Computed values

Task: estimate the DFT-r2SCAN result for ThSc2Mg in #123.
Answer: volume 25.8 A^3/atom

Task: estimate the DFT-r2SCAN result for the (100) surface of LiMg6ScO8 in P4/mmm (remark: may be polar).
Answer: specific surface energy 1.26 J/m²

Q: What does r2SCAN+rVV10 give for the (110) facet of Sc2OsAu in #225?
A: The WF is 4.06 eV.

Task: estimate the DFT-r2SCAN result for MoAl in P4/nmm.
Answer: net magnetic moment μ 0.00 μ_B/atom

Task: estimate the DFT-r2SCAN result for FeCo10B3 in Fm-3m.
Answer: formation energy -0.08 eV/atom

Q: What does DD-r2SCANH give for Mg4TiN4 in #2?
A: The minimum direct energy gap less the fundamental gap with the dielectric-dependent hybrid DD-r²SCANH is 0.13 eV.

Q: What does r2SCAN+rVV10 give for HgSnAs2 in #122?
A: The elongation of the equilibrium morphology is 1.03, the flatness of the minimum-surface-energy crystal shape is 1, the Wulff area fraction of the main facet family is 42 %, the weighted surface energy γ̄ (Wulff shape) is 0.574 J/m², the formation energy ΔE_f for a 5 nm crystallite is 0.091 eV/atom and the Wadell sphericity of the Wulff polyhedron is 0.96.

Q: What does RPA on RPBE's orbitals, for r2SCAN's lowest face give for LiBeP in #129?
A: The RPA surface energy is 0.52 J/m².

Q: What does RPBE give for the (10-10) surface of DyMn6Ge6 in P6/mmm?
A: The adsorption energy of atomic hydrogen at the GGA-RPBE level is -0.36 eV, the adsorption energy of atomic nitrogen at the GGA-RPBE level is -1.14 eV and the DFT-RPBE ΔΔE_ads(H − N) is 0.79 eV.

Task: estimate the DFT-r2SCAN result for the (111) facet of ErPd2Ge in #62.
Answer: WF 3.95 eV

Q: What does DFT-r2SCAN give for the (10-11) facet of Ca2Rh3Si in #166 (remark: on (10−11), next to Ca and Rh)?
A: The kinetic barrier to dissociative adsorption of N2 gas with the r2SCAN meta-GGA is 1.13 eV, the r2SCAN activation energy for dissociation of adsorbed N2 is 2.41 eV, the TS energy for N2 bond scission calculated with the r2SCAN meta-GGA is 1.130 eV and the r2SCAN dissociative adsorption energy of N2 (adjacent fragments) is 0.68 eV.

Task: estimate the DFT-r2SCAN result for the (101) facet of TmRuP in #62.
Answer: adsorption energy of the undissociated N2 molecule with the r²SCAN meta-GGA -1.55 eV

Task: estimate the DFT-r2SCAN result for the (212) surface of Ni2AuAl in P4/mmm (no spin).
Answer: specific surface energy 1.90 J/m²

Q: What does DFT-r2SCAN give for the (01-1) facet of Be8Cd8Ge16BiP31 in #1?
A: The specific surface energy is 0.86 J/m².

Q: What does DFT-r2SCAN give for ZnPdF6 in #148?
A: The formation energy is -1.91 eV/atom.

Q: What does DFT-r2SCAN give for Ti4MoCo in #156?
A: The site magnetic moment (max.) is 1.19 μ_B, the J_s is 0.26 T and the magnitude of the spin polarization at the Fermi level is 35 %.